DFT results

formula, symmetry, case, theory, remark, me* [m0]
monoclinic scandium niobium oxide (ScNbO₄), "C2/c, No. 15", -, GGA-PBEsol, -, 1.40
monoclinic SnK₂Cs₂GeF₁₂, "C2, No. 5", -, r²SCAN, -, 0.74
monoclinic HfTl₂Br₂I₄, "C2/m, No. 12", -, WC, -, 1.12
tetragonal Al₅As₄P, "I4̄, No. 82", -, GGA-PBEsol, doubtful, 0.31
trigonal La₂GeI₂, "P3̄m1, No. 164", "2D slab, 3L", r²SCAN+D3(BJ), -, 0.31
orthorhombic Ca₂Sr₂SO₃, "Imm2, No. 44", -, r²SCAN, -, 0.51
monoclinic barium magnesium aluminum arsenide (Ba₂MgAl₂As₄), "C2/m, No. 12", -, SCAN+rVV10, -, 0.33
rhombohedral InZnPS, "R3m, No. 160", -, r²SCAN, -, 0.15